First-principles data

bixbyite In2O3 (Ia-3), Mo on In's site next to N on O's site, charge +1, spin 1/2, on the In site with 6 O at a mean 2.19 Å, about C1 symmetry, nucleus: In with 6 O at 2.12 to 2.24 Å, 3.95 Å from the atom with the most spin | r2SCAN on HSE06 geometries (remark: the isotropic part lacks core polarization) | ¹¹⁵In isotropic hyperfine constant: 75.2 MHz | axial component of the ¹¹⁵In hyperfine tensor, (A∥ − a_iso)/2: 1.79 MHz
zinc-blende InP (F-43m), Ga on P's site, charge -1, spin 1/2, about C1 symmetry, nucleus: In with 1 Ga at 2.55 Å and 3 P at 2.57 to 2.62 Å, 2.55 Å from the atom with the most spin | PBEsol on HSE06 geometries (remark: the isotropic part lacks core polarization) | ¹¹⁵In isotropic hyperfine constant: 190 MHz | axial component of the ¹¹⁵In hyperfine tensor, (A∥ − a_iso)/2: 20.5 MHz
monoclinic InGaZnO₄ (IGZO) (P2/m), Zn-Li pair (Zn(Ga)–Li(Zn)), Ga and Zn ordered in rows, charge +1, spin 3/2, about C1 symmetry, nucleus: In with 6 O at 2.15 to 2.24 Å, 4.45 Å from the atom with the most spin | HSE (remark: the isotropic part lacks core polarization) | ¹¹⁵In isotropic hyperfine constant: -16.9 MHz | axial component of the ¹¹⁵In hyperfine tensor, (A∥ − a_iso)/2: 0.27 MHz